Compound; Functional; Remark; Adatom adsorption energy, E_ads = E(slab+atom) − E(slab) − E(atom) [eV]
Ta₁ on 1.5% biaxially strained (tensile) monolayer WSe2; HSE06+D3(BJ)//r2SCAN+rVV10; "the same calculation in r2SCAN+rVV10 missed its lab check on metal adatoms; the adatom is metastable, as it's lower once it enters or rearranges the surface"; -2.051
single Sb adatom on bare Ti-terminated TiN(111); rev-vdW-DF2; "not checked against measurements; the program warned about an electronic state"; -4.877
lone Ti atom adsorbed on Al(111) with both in-plane lattice constants expanded by 1.5%; DFT-PBEsol; the same calculation in r2SCAN+rVV10 missed its lab check on metal adatoms; -3.716
a single B adatom on monolayer 1T-ZrS2; DFT-PBEsol; not checked against measurements; -4.877
one Al adatom on the Mo(110) surface biaxially compressed by 3%; DFT-PBEsol; the same calculation in r2SCAN+rVV10 missed its lab check on metal adatoms; -4.155
a single Sb adatom on Ru(0001), with a full layer of H in fcc hollows; rev-vdW-DF2; not checked against measurements; -3.400
In_1 on Ta(110); r2SCAN+rVV10; this method missed its lab check on metal adatoms; -3.226
a single V adatom on monolayer h-BN; DFT-PBEsol; the same calculation in r2SCAN+rVV10 missed its lab check on metal adatoms; -0.864
single Co adatom on the Cu(111) surface whose outermost layer is one-quarter Ga; DFT-PBEsol; "the same calculation in r2SCAN+rVV10 missed its lab check on metal adatoms; the added element's arrangement is assumed"; -3.293